compound	space group	method	result
cubic CrCs₂F₆	Fm-3m	PBEsol+SOC	maximum local spin moment 1.886 μ_B; maximum absolute local orbital moment 0.304 μ_B
Nb2VPd9	P4/mmm	DFT-r2SCAN	maximum local spin moment 2.364 μ_B